First-principles data

Calculations on gamma-MgH2 in Pbcn (-1% biaxial strain in the (001) plane) with GGA-PBE yield a maximum first-shell bond length around magnesium of 1.986 Å and an out-of-plane strain ε_⊥ for the (001) orientation of 0.533 %.
With GGA-PBEsol, we obtain for Ba2AlVO6 in Pmm2 (remark: doubtful) a harmonic mean of the directional hole effective masses of 1.455 m_e.
Calculations on Cs6OCl4 in R-3c (-1.6% uniaxial strain along [11-20]) with GGA-PBEsol yield an energy difference ΔE with respect to the unstrained lattice of 0.520 meV per atom and a longitudinal stress in uniaxial tension (+) or compression (−) of -0.284 GPa.
With MACE-MPA-0 (machine-learned potential), we obtain for the strontium scandium niobium selenide Sr4ScNbSe8 in C2/m a mean atomic volume of 29.4 Å³/atom.
Calculations on BaGeF6 in R-3m (+0.8% biaxial strain in the (0001) plane) with GGA-PBE (remark: without LO-TO splitting) yield a highest-frequency Γ mode without LO–TO splitting of 592 cm-1.
Calculations on ordered Sn0.5Si0.5O2 in P-421m with GGA-PBEsol yield a C13 of 159.8 GPa, a C33 of 549.5 GPa, a C44 of 125.4 GPa, an isotropic Poisson ratio (VRH) of 0.263, a polycrystalline longitudinal sound velocity of 8.255 km s⁻¹ and an aggregate shear-wave velocity V_S of 4.683 km s⁻¹.
With vdW-DF-C09, we obtain for MnNiP2S6 in C2 (-2.4% biaxial strain in the (001) plane) a maximum site-projected spin moment of 4.149 Bohr magnetons.
Calculations on the Cu-Bi compound CuBi in Fm-3m with r²SCAN yield a mean atomic volume of 21.7 Å³/atom.
Calculations on the lead tin sulfide Pb2SnS3 in I4/mmm (at 1 GPa) with LAK yield a calculated minimum direct energy gap of 0.216 eV.
Calculations on WSSe in P-3m1 with LDA yield a bulk elastic modulus of 68 GPa.
With GGA-PBE, we obtain for the yttrium cadmium silicide YCd2Si2 in P-3m1 (remark: doubtful: it includes the strain energy of another functional's geometry) a formation enthalpy of -0.17 eV atom⁻¹.
Calculations on an atomically thin sheet of magnesium aluminum hydride MgAl2H8 (+0.5% biaxial strain in its plane) with r²SCAN yield an E_vac − E_CBM of 2.83 eV.
With GGA-PBEsol, we obtain for Zn2SiO4 phase II (+3.6% uniaxial strain along [001]) an effective mass of electrons of 0.33 m_e.
Calculations on HfZrNb2O8 in Pmm2 (+1% biaxial strain in the (001) plane) with PW91 yield an energy difference ΔE with respect to the unstrained lattice of 3.904 meV per atom and a mean in-plane stress σ_∥ (positive = tensile) of 5.259 GPa.
Calculations on BaZnOSe in Pm with PW91 yield an effective mass of electrons of 0.37 m_e.
With revPBE, we obtain for the Au-Cu compound AuCu2 in P-3m1 (-1% uniaxial strain along [0001]) a mean atomic volume of 14.7 Å³/atom.